Mn3Co4Ga in I4/mmm, (100) surface, 4.0 Å film by HSEsol → N(E) within ~0.2 eV of E_F 0.252 states/eV per atom, electron spin polarization in an energy window around E_F 27.11 %, largest on-site spin moment 4.242 Bohr magnetons
alpha-tin in Fd-3m, cubic, substitutional palladium impurity, 1 in 32 by PBEsol → N(E) within ~0.4 eV of E_F 0.263 states/eV per atom
Zr3Au2In in P4/mmm, tetragonal by v2-sregTM → N(E) within ~0.2 eV of E_F 0.893 states/eV per atom
wurtzite magnesium sulfide in P6_3mc, hexagonal, (11-20) face, 6.0 Å film by TASK → calculated VBM–CBM gap 5.65 eV
4H-SiC in P63mc, Pb substituting for Si (site 1 of 2), 1 in 36 by HSE06 (remark: doubtful: it includes the strain energy of another functional's geometry) → energy of substitution 5.15 eV
MoCoGe4 in Pmc2_1, orthorhombic, (110) face, 9.5 Å film by LDA → N(E) within ~0.2 eV of E_F 0.517 states/eV per atom
BaMnAl3 in Pm-3m, cubic, neutral barium-on-aluminum antisite defect, 40-atom cell by PBEsol (remark: doubtful) → N(E) within ~0.4 eV of E_F 0.418 states/eV per atom
Ba2WO5 in Pnma, orthorhombic, magnesium atom occupying a tungsten lattice site, 1 in 4 by r²SCAN → a 7.406 angstrom, b-axis lattice constant 5.722 angstrom, cell length c 11.73 angstrom, average bond length at the dopant site (6 nearest neighbors) 2.042 angstrom, change in average atomic volume 1.167 %
Zr2AlSi2 in P-1, triclinic by PBEsol → N(E) within ~0.4 eV of E_F 0.436 states/eV per atom
RuIr3 in P63/mmc, Co substituting for Ir, 1 in 18 by TM → N(E) within ~0.4 eV of E_F 1.093 states/eV per atom, electron spin polarization in an energy window around E_F 1.21 %, total magnetic moment per cell 2.461 Bohr magnetons, largest on-site spin moment 1.676 Bohr magnetons
Fe3Sn7 in Im-3m, cubic, neutral boron in an interstitial position, 40-atom cell, Fe-rich by PET-OMat-S+D3(BJ) (machine-learned potential) → ΔE_f 2.28 eV
Cs2NbBr2I4 in C2/m, monoclinic, (001) face, 13.1 Å film by r²SCAN → N(E) within ~0.2 eV of E_F 1.146 states/eV per atom
PdSnF6 in P-31c, trigonal, bismuth atom occupying a palladium lattice site, 25% Bi by LDA (remark: doubtful: the average over energy may be far from the value at the Fermi level itself, and can even change the other way) → N(E) within ~0.4 eV of E_F 0.484 states/eV per atom
LaFe3B4O12 in R32, rhombohedral, neutral vacancy on the iron sublattice, 40-atom cell by PBEsol (remark: not the ground state) → calculated energy gap between occupied and unoccupied states 0.000 eV
4H hexagonal silver by HSE06 → N(E) within ~0.4 eV of E_F 0.225 states/eV per atom
C40 niobium disilicide, (0001) face, 11.0 Å film by r²SCAN → mean distance to the closest neighbouring atom 2.578 angstrom, slab thickness d between the centres of the outermost atoms 8.839 angstrom, shortest interatomic contact 2.551 angstrom
MgCo3Al2 in P4/mmm, tetragonal by PET-OMat-S (machine-learned potential) → lowest zone-center optical phonon frequency (negative if imaginary) 149.4 1/cm
ordered Sn0.45Ge0.15Si0.4 in C2, monoclinic by r²SCAN → volume per atom 26.8 Å³/atom
potassium hexafluoroiridate(V) in R-3m, rhombohedral, (11-20) face, 15.2 Å film by SevenNet-0 (machine-learned potential) → surface energy 0.06 J/m^2
OsTlCl6 in R-3m, rhombohedral by HSE06 → calculated maximum bandgap in the neighbourhood of the Fermi energy 2.080 eV, calculated energy gap between occupied and unoccupied states 2.080 eV, largest on-site spin moment 2.145 Bohr magnetons
Sn3Ge3Se4Te2 in Cm, Bi substituting for Te (next to 4 Ge and 2 Sn), 1 in 6 by r²SCAN → calculated energy gap between occupied and unoccupied states 0.000 eV
Sr2MgIn2 in P4/mbm, tetragonal, (100) face, 15.8 Å film by HISS → calculated VBM–CBM gap 0.00 eV
Pt3Te8 in R-3, rhombohedral, (0001) face, 3.6 Å film by r²SCAN → work function φ 3.99 eV
TaTiMo2Al12 in I4/mmm, tetragonal, neutral vacancy on the molybdenum sublattice, 32-atom cell, from the pure elements by r²SCAN → ΔE_f 1.72 eV
Ag8Al in I4/mmm, tetragonal by r²SCAN → a 8.640 angstrom, cell length c 4.103 angstrom, density 9.651 g/cc, mean distance to the closest neighbouring atom 2.845 angstrom, shortest interatomic contact 2.829 angstrom
Pt3Cu in P4/mmm, (110) surface, 9.7 Å film by HSE06 → N(E) within ~0.2 eV of E_F 0.745 states/eV per atom
W2Ti3V3Si8 in Pmm2, orthorhombic, manganese atom occupying a tungsten lattice site (next to 6 Si, 2 Ti and 4 W), 1 in 4 by HSE06 (remark: doubtful: it relaxed to a cell whose proportions differ from the given one's by over 8%) → energy of substitution 1.62 eV
La2RuAgC in P4/mmm, tetragonal, cadmium atom occupying a silver lattice site, 1 in 6 by PBEsol → energy of substitution -0.15 eV
Mg3CdZn2S6 in R3m, rhombohedral, neutral vacancy on the zinc sublattice (site 2 of 2), 48-atom cell by r2SCAN+rVV10 → calculated maximum bandgap in the neighbourhood of the Fermi energy 2.074 eV, calculated energy gap between occupied and unoccupied states 0.000 eV
CoNi2Al2, (10-11)-cut slab, about 9 Å thick (on the ordered crystal's own axes), with Cu for the outermost Al by PBEsol → work function φ 4.72 eV
bismuth dioxide in P-1, triclinic, scandium atom occupying a bismuth lattice site (6-fold site), 1 in 12 by r²SCAN → calculated maximum bandgap in the neighbourhood of the Fermi energy 1.380 eV, calculated energy gap between occupied and unoccupied states 0.000 eV [observed: undoped BiO2 (monoclinic, C2/c): optical gap = 2.0 eV (powder, UV-Vis diffuse reflectance)]
Ta2WAlC2 in P3m1, neutral W vacancy (6-fold site), 48-atom cell by PBEsol → N(E) within ~0.4 eV of E_F 0.281 states/eV per atom